Cd2Sn4S3Te3 [P3m1]
functional: r²SCAN
average DOS within approximately ±0.4 eV of the Fermi level: 0.093 states/eV per atom